crystal, symmetry, case, method, remark, effective mass of electrons [m_e]
Zr4Rh4SbAs3, P-43m, -1.5% uniaxial strain along [001], OFR2, doubtful, 0.35